{"compound": "tetragonal W-Pt-In compound WPt12In3", "space_group": "P4/mmm, No. 123", "method": "r2SCAN", "μ_0M_s [T]": 0.007, "spin polarization of the density of states at the Fermi level [%]": 9}
{"compound": "monoclinic Ba2Zn2(PO4)2(TeO3)", "space_group": "P21/c, No. 14", "method": "r2SCAN", "Ba 5p electron count per atom (filled states)": 5.9, "occupied Ba 5p band center relative to the valence band maximum [eV]": -10.35, "Zn 3d electron count per atom (filled states)": 9.9, "occupied Zn 3d band center relative to the valence band maximum [eV]": -4.30, "P 3p electron count per atom (filled states)": 1.0, "occupied P 3p band center relative to the valence band maximum [eV]": -4.96}
{"compound": "rhombohedral Ca-Ni-Sn compound Ca2Ni3Sn", "space_group": "R-3m, No. 166", "method": "r2SCAN", "Ca-3d N(EF) per eV per Ca atom": 0.35, "Ni-3d N(EF) per eV per Ni atom": 0.51, "Sn-5s N(EF) per eV per Sn atom": 0.067, "Sn-5p N(EF) per eV per Sn atom": 0.32}
{"compound": "triclinic C12H12N10NiO4S2", "space_group": "P-1, No. 2", "method": "r²SCAN+rVV10", "E_VBM − E_VBM(opposite spin) [eV]": 0.10, "CBM offset between the two spin channels [eV]": 0.00}